* MgNiPuO₆ (C2/c, monoclinic): r²SCAN+U shifted to the HSE06 gap theoretical onset above band gap 0.19 eV, onset of direct absorption at 10 per μm 2.81 eV, direct absorption at 589 nm 0.00 per μm, efficiency of an ideal solar cell 0.5 μm thick by direct absorption 11.9 %